DFT results

B3LYP-D4/C-PCM run on transition state in the aqueous cleavage of the Sn-N bond of SnF3-NHSn(OH)3 (a cluster model of the oxidised surface of a nitride of Sn) by water, 3 further explicit waters, in pure water, hydrolysis; at this point: Sn-N breaks finished: Sn-N distance (bond to the leaving group) = 3.207 Å, magnitude of the imaginary frequency = 112 cm-1
ωB97X-D3(BJ) run on reactant complex of the gas-phase ligand exchange Sn(N(CH3)2)4 + BH3 → SnH(N(CH3)2)3 + BH2N(CH3)2, spin-zero state finished: Sn-N distance (bond that the reaction breaks) = 2.11 Å, Sn-N Mayer bond order (bond that the reaction breaks) = 0.61, B-H distance (bond that the reaction breaks) = 1.23 Å, B-H Mayer bond order (bond that the reaction breaks) = 0.88, Sn-H distance (bond that the reaction forms) = 2.63 Å, Sn-H Mayer bond order (bond that the reaction forms) = 0.08